Computed values

Formula; Space group; Functional; Remark; Result
Sr2CaBN3; P4/mmm; DFT-PBEsol; doubtful; hole effective mass mh* harmonically averaged over directions 0.623 m_0
Sn3Ge2Si3; Cm; DFT-HSE06; -; "hole effective mass mh* harmonically averaged over directions 0.109 m_0; enthalpy of mixing ΔH_mix from the Cm end members Ge5Si3 and Sn5Si3 29.43 meV/atom"
Na2ZrCl6; R-3; DFT (LDA); -; "hole effective mass mh* harmonically averaged over directions 0.951 m_0; G_VRH 11.00 GPa; E_Hill 28.19 GPa; elastic tensor component C11 40.88 GPa; elastic tensor component C12 16.18 GPa"
BeZn3S4; P-4m2; WC; -; hole effective mass mh* harmonically averaged over directions 0.410 m_0
Sc2MgO4; R3m; DFT-PBEsol; -; "hole effective mass mh* harmonically averaged over directions 1.014 m_0; G_VRH 60.43 GPa; E_Hill 159.9 GPa; elastic tensor component C11 258.1 GPa; elastic tensor component C12 155.8 GPa"
Mo4S7Se; Cm; DFT-r2SCAN; -; hole effective mass mh* harmonically averaged over directions 0.759 m_0
FrCs3I4; Cmmm; DFT-r2SCAN; doubtful; hole effective mass mh* harmonically averaged over directions 1.333 m_0
Ti3Pt3Ge2C; I-4m2; DFT-r2SCAN; -; hole effective mass mh* harmonically averaged over directions 0.560 m_0
Cs4BeSb2; R-3m; DFT-PBEsol; -; "hole effective mass mh* harmonically averaged over directions 1.147 m_0; G_VRH 4.89 GPa; E_Hill 12.89 GPa; elastic tensor component C11 19.11 GPa; elastic tensor component C12 9.10 GPa"
CsSnSb; P3m1; DFT-r2SCAN; -; hole effective mass mh* harmonically averaged over directions 0.225 m_0
Cs3RbN6Br2; P4; AM05; doubtful; hole effective mass mh* harmonically averaged over directions 3.222 m_0
Mg4CdSSe4; Imm2; vdW-DF2; -; hole effective mass mh* harmonically averaged over directions 0.482 m_0
GeSnS3Se; Pm; MS0; -; hole effective mass mh* harmonically averaged over directions 0.589 m_0
Ca2InO3Cl; P4/nmm; SCAN+rVV10; -; hole effective mass mh* harmonically averaged over directions 0.845 m_0
Y2ScAlO6; R-3; EV93; -; hole effective mass mh* harmonically averaged over directions 1.039 m_0
LuClI2; P2_1/m; rVV10; doubtful; hole effective mass mh* harmonically averaged over directions 0.561 m_0